{"formula": "orthorhombic Au14GeSb", "sg": "No. 38", "xc": "r2SCAN", "resistivity times mean free path along worst axis [×10⁻¹⁶ Ω m²]": 16.1}
{"formula": "Sb4PTe7", "sg": "P-3m1", "xc": "r²SCAN+rVV10", "resistivity times mean free path along worst axis [×10⁻¹⁶ Ω m²]": 86.3}
{"formula": "Li4Ba3Sn8", "sg": "C2/m", "xc": "r2SCAN", "resistivity times mean free path along worst axis [×10⁻¹⁶ Ω m²]": 170}
{"formula": "orthorhombic CaLaPtGa", "sg": "No. 38", "xc": "r2SCAN", "resistivity times mean free path along worst axis [×10⁻¹⁶ Ω m²]": 28.9}
{"formula": "monoclinic Ti2PtCu", "sg": "No. 11", "xc": "r2SCAN", "resistivity times mean free path along worst axis [×10⁻¹⁶ Ω m²]": 27.8}
{"formula": "orthorhombic Y2ZrNiCu2Al3", "sg": "No. 38", "xc": "r2SCAN", "resistivity times mean free path along worst axis [×10⁻¹⁶ Ω m²]": 22.3}
{"formula": "tetragonal MnPtZn2", "sg": "No. 139", "xc": "r2SCAN", "resistivity times mean free path along worst axis [×10⁻¹⁶ Ω m²]": 17.5}
{"formula": "monoclinic Ce2BeSiC", "sg": "No. 11", "xc": "r2SCAN", "resistivity times mean free path along worst axis [×10⁻¹⁶ Ω m²]": 45.9, "spin polarisation of current [%]": -36}
{"formula": "trigonal Y3Rh9GeB2", "sg": "No. 164", "xc": "r2SCAN", "resistivity times mean free path along worst axis [×10⁻¹⁶ Ω m²]": 29.0, "spin polarisation of current [%]": -43}
{"formula": "rhombohedral Fe6Si", "sg": "No. 166", "xc": "r2SCAN", "resistivity times mean free path along worst axis [×10⁻¹⁶ Ω m²]": 13.0, "spin polarisation of current [%]": 68}
{"formula": "monoclinic Pd5IrTe12", "sg": "No. 12", "xc": "r²SCAN+rVV10", "resistivity times mean free path along worst axis [×10⁻¹⁶ Ω m²]": 36.4}
{"formula": "hexagonal SmZn5", "sg": "No. 191", "xc": "r2SCAN", "resistivity times mean free path along worst axis [×10⁻¹⁶ Ω m²]": 16.8}
{"formula": "rhombohedral NaHg6F12", "sg": "No. 148", "xc": "r2SCAN", "resistivity times mean free path along worst axis [×10⁻¹⁶ Ω m²]": 60.0}
{"formula": "orthorhombic Ca2In3Ge2", "sg": "No. 65", "xc": "r2SCAN", "resistivity times mean free path along worst axis [×10⁻¹⁶ Ω m²]": 18.8}
{"formula": "orthorhombic HfNbAs2Te2", "sg": "No. 44", "xc": "r2SCAN", "resistivity times mean free path along worst axis [×10⁻¹⁶ Ω m²]": 43.4}
{"formula": "orthorhombic LaRu2Ga5", "sg": "No. 71", "xc": "r2SCAN", "resistivity times mean free path along worst axis [×10⁻¹⁶ Ω m²]": 27.4}